DFT results

| crystal | symmetry | case | method | ordering energy from a machine-learning potential, with cells relaxed by the potential rather than by DFT [meV atom⁻¹] |
|---|---|---|---|---|
| ZnHfN2 | P3m1 | pair: Hf Zn | a learned potential, in random cells that it relaxed and DFT didn't | 207 |
| Al2SiTe | I-42d | pair: Si Te | a learned potential, in random cells that it relaxed and DFT didn't | 74 |
| Ag2BeGeSe4 | I-4 | pair: Be Ge | a learned potential, in random cells that it relaxed and DFT didn't | 52 |
| orthorhombic Mn3Fe | Pmmm | - | a learned potential, in random cells that it relaxed and DFT didn't | 26 |
| tetragonal AgMg2AlSe4 | I-42m | pair: Ag Mg | a learned potential, in random cells that it relaxed and DFT didn't | 33 |
| KSrTa2O6 | P4/mmm | pair: K Sr | a learned potential, in random cells that it relaxed and DFT didn't | 4 |